Computed values

| Crystal | System | Theory | Remark | Result |
|---|---|---|---|---|
| iPr-amd adsorbed on Ni/Si-terminated NiSi(010) (axes b < a < c) | iPr-amd: N,N'-diisopropylacetamidinate | RPBE//rev-vdW-DF2 | the same calculation in rev-vdW-DF2 missed its lab check | ΔE_form with CH₄, NH₃ and H₂ gases as the energy reference 7.77 eV |
| O vacancy near the amorphous Al₂O₃/amorphous InGaZn₄O₇ interface | 0.2 Å into the amorphous InGaZn4O7 from interface 2, at a site bonded to 1 Al + 1 In + 1 Zn, Fermi level at the VBM of amorphous InGaZn4O7, against O2 molecules | HSE06 | one site in one model; a lower structure may be missing; not checked against measurements | formation energy for a defect charge of +2 -1.03 eV |
| NHN adsorbate on Ru(0001) | - | RPBE//rev-vdW-DF2 | the same calculation in rev-vdW-DF2 missed its lab check | energy of formation from NH₃(g) and H₂(g) 1.91 eV |
| SiN(C(CH3)(NCH3))(CH3) adsorbed on Ni-terminated δ-Ni2Si(100) (axes b < a < c) | - | RPBE//rev-vdW-DF2 | the same calculation in rev-vdW-DF2 missed its lab check; the surface itself rearranges | formation energy relative to CH₄(g), NH₃(g), SiH₄(g) and H₂(g) 3.95 eV |
| interstitial O in amorphous In-Zn oxide (In:Zn = 2:1) | at a site where it rests at charge 0 as a peroxide ion, with O bonded to Zn at 2.02 Å, In at 2.31 Å, and O bonded to In at 2.12 Å, Zn at 2.15 Å, Zn at 2.16 Å, Fermi level at the conduction band minimum, against ½O2 | DD-PBE0 | a learned potential made the glass; not checked against measurements, and a related check on crystals missed; a single hole may be bound too weakly; one site in one model; a lower form of another sort isn't counted | energy of formation for charge state -1 0.60 eV |
| SiClF adsorbed on Si/Ti-terminated C54-TiSi2(131) (axes a < b < c) | - | r²SCAN+rVV10//rev-vdW-DF2 | the same calculation in rev-vdW-DF2 missed its lab check; some starts fell apart, so it may be short-lived | formation energy relative to HF(g), SiH₄(g), HCl(g) and H₂(g) -3.78 eV |
| interstitial O near the interfaces of HfO₂ on an interfacial SiO₂ layer on Si(110) | 0.7 Å into the amorphous SiO2 from interface 3, the second interface of SiO2 with HfO2, bonded to 1 Hf + 1 O at charge 0, bonded to 3 Hf at charge -2, Fermi level at the VBM of Si, against O2 molecules | HSE06 | one site in one model; a lower state of another sort isn't counted; not checked against measurements | formation energy for a defect charge of 0 1.91 eV; formation energy for a defect charge of -1 0.78 eV |
| defect of charge +2 consisting of holes self-trapped as a peroxide in a loosely packed amorphous InGaZnO₄ network of density 5.24 g/cm³ | on atoms within a few Å of an O site at the top of the valence band, originally bonded to Ga at 1.88 Å, Zn at 1.90 Å, In at 2.06 Å, Fermi level at the conduction band minimum, against the perfect film | DD-PBE0 | a learned potential made the glass; not checked against measurements, and a related check on crystals missed; one site in one model | energy of formation for charge state +2 4.23 eV |
| extra H atom at an interstitial site near the amorphous SiO₂/amorphous InGaZnO₄ interface | 1.9 Å into the amorphous InGaZnO4 from interface 2, bonded to 1 O at charge +1, bonded to 1 O at charge -1, Fermi level at the VBM of amorphous InGaZnO4, against H2 molecules | r2SCAN | one site in one model; the H stays a proton, with its electrons on the stack's own atoms; not checked against measurements | formation energy for a defect charge of 0 1.15 eV; formation energy for a defect charge of -1 2.53 eV |
| CCHCHCHCCCH₂CO adsorbate on Rh(211) | - | RPBE//rev-vdW-DF2 | the same calculation in rev-vdW-DF2 missed its lab check | ΔE_form with CH₄, H₂O and H₂ gases as the energy reference 10.78 eV |
| Ru(CH3C(O)CC(CH3)O)(acac) adsorbed on Al-terminated RuAl(100) | acac: acetylacetonate | rev-vdW-DF2 | this method missed its lab check | E_f (vs. Ru(s), CH₄(g), H₂O(g), H₂(g)) 6.53 eV |
| surface-bound Ti(CH₃C(CH₂)CH₃)Br₃ on Al₃Ti(110) with aluminum termination | - | optB88-vdW//rev-vdW-DF2 | the same calculation in rev-vdW-DF2 missed its lab check; some starts fell apart, so it may be short-lived | E_f (vs. Ti(s), HBr(g), CH₄(g), H₂(g)) -3.04 eV |
| MoH2Cp adsorbed on Mo/Si-terminated tetragonal MoSi2(110) | - | optB88-vdW//rev-vdW-DF2 | the same calculation in rev-vdW-DF2 missed its lab check | ΔEf (vs. Mo(s), CH₄(g), H₂(g)) 3.91 eV |
| Cl on O's site in amorphous In-Zn oxide (In:Zn = 1:2) | at an O site originally bonded to Zn at 2.02 Å, In at 2.09 Å, In at 2.13 Å, Zn at 2.22 Å, Fermi level at the conduction band minimum, against ½Cl2 and ½O2 | HISS | a learned potential made the glass; not checked against measurements; one site in one model; may include the glass's own relaxation; the ion has left its site, so it's more like an interstitial near a neutral vacancy | energy of formation for charge state -1 1.76 eV |
| MoO(OH)Cl₂ adsorbate on Mo(110) | - | r²SCAN+rVV10//rev-vdW-DF2 | the same calculation in rev-vdW-DF2 missed its lab check | E_f (vs. Mo(s), HCl(g), H₂O(g), H₂(g)) -5.63 eV |
| O_i in a-In-Zn-O (In:Zn = 5:1) | at a site where it rests at charge 0 as a peroxide ion, with O bonded to In at 2.13 Å, In at 2.21 Å, and O bonded to In at 2.14 Å, In at 2.33 Å, In at 2.63 Å, Fermi level at the conduction band minimum, against ½O2 | HSE06 | a learned potential made the glass; not checked against measurements, and a related check on crystals missed; one site in one model | energy of formation for charge state 0 0.94 eV; energy of formation for charge state -2 0.19 eV |
| BHN(CH3)2 adsorbed on W(110) | - | rev-vdW-DF2 | this method missed its lab check | formation energy relative to BH₃(g), NH₃(g), CH₄(g) and H₂(g) -1.80 eV |
| Ni(CH2CHCH2)Cp adsorbed on Si-terminated NiSi2(111) | - | rev-vdW-DF2 | this method missed its lab check | formation energy (against Ni(CH2CHCH2)Cp(g)) -1.72 eV; ΔEf (vs. Ni(s), CH₄(g), H₂(g)) 8.09 eV |
| O₂ as a molecular interstitial in an amorphous oxide with cation composition In:Zn = 1:5 | at a site beside a void where it rests at charge 0 as a triplet O2 molecule, with O bonded to In at 2.62 Å, and O bonded to Zn at 2.44 Å, Fermi level at the conduction band minimum, against O2 gas | HSE06 | a learned potential made the glass; not checked against measurements, and a related check on crystals missed; without dispersion; one site in one model; includes a lasting rearrangement of the glass | energy of formation for charge state -1 -0.43 eV; energy of formation for charge state -2 -0.95 eV |
| an interstitial O2 molecule in amorphous In-Zn oxide (In:Zn = 1:1) | mean over sites beside voids, Fermi level at the conduction band minimum, against O2 gas | HSE06 | a learned potential made the glass; not checked against measurements, and a related check on crystals missed; without dispersion | energy of formation for charge state 0 1.62 eV; energy of formation for charge state -1 0.98 eV; energy of formation for charge state -2 0.69 eV |
| CH adsorbed on Al-terminated Al3Ta(110) | - | RPBE//rev-vdW-DF2 | the same calculation in rev-vdW-DF2 missed its lab check | energy of formation from CH₄(g) and H₂(g) 1.81 eV |
| CHCHCHCHCH adsorbate on Mo₅Si₃(110), Si-terminated | - | optB88-vdW//rev-vdW-DF2 | the same calculation in rev-vdW-DF2 missed its lab check | energy of formation from CH₄(g) and H₂(g) 4.87 eV |
| fluorine-on-oxygen substitutional defect in amorphous indium-gallium-zinc oxide (In:Ga:Zn molar ratio of 1:3:2) | at an O site originally bonded to Ga at 1.84 Å, Ga at 1.85 Å, Zn at 1.99 Å, Fermi level at the conduction band minimum, against ½F2 and ½O2 | r2SCAN | a learned potential made the glass; not checked against measurements; one site in one model | energy of formation for charge state +1 -0.29 eV |
| CH₂CNCH on Al/Ir-terminated IrAl(110) | - | r²SCAN+rVV10//rev-vdW-DF2 | the same calculation in rev-vdW-DF2 missed its lab check | ΔE_form with CH₄, NH₃ and H₂ gases as the energy reference 4.57 eV |